Computed values

DD-r2SCANH with spin-orbit coupling gives Bi3ScO6 (R-3) a smallest vertical gap relative to the band gap E_g, both from DD-r2SCANH of 0.08 eV. r2SCAN predicts that Ni2Na3SbO6 (C2/m) has a largest site-resolved magnetic moment of 1.64 μB, a μ_0M_s of 0.00 T and a FM stabilisation energy against the most favourable competing order of -3 meV per magnetic atom. r2SCAN gives titanium (P6/mmm) an area fraction of {0001} facets in the Wulff shape of 0.7 %. RPBE predicts that the (10-10) facet of Ru2AlO6 (P321) has a ΔE_H (RPBE) of -1.18 eV. HSE06 gives TiRaO3 (R3m) a magnetic moment of 0.00 μ_B/atom. r2SCAN+rVV10 gives Bi2Ba5O2 (P4/mmm) a magnetic moment of 0.00 μ_B/atom. r2SCAN+rVV10 predicts that Al2Lu6C (Fm-3m) has an average volume per atom of 22.4 Å3/atom. G₀W₀@r2SCAN (with r2SCAN's spin-orbit coupling added) gives anti-K2NiF4-type Bi2Ca4O a calculated smallest direct gap from G0W0 with spin-orbit coupling of 1.73 eV and a calculated energy of the minimum direct gap above E_g in G₀W₀ with SO coupling of 0.27 eV.